{"formula": "4H-ZnS", "case": "(10-10) face, t_film = 6.7 Å", "xc": "HSEsol", "calculated band gap [eV]": 3.2, "experimental value": "bulk ZnS (4H, P63mc): band gap = 3.85 eV"}